crystal  system  method  remark  transition level above valence band of 4H-SiC (+2/0) [eV]
O vacancy close to the interface between SiO2 and 4H-SiC(1-100)  0.3 Å into the amorphous SiO2 from interface 2, at a site bonded to 2 Si  HISS  one site in one model; the same calculation in HSE06 missed its lab check  0.50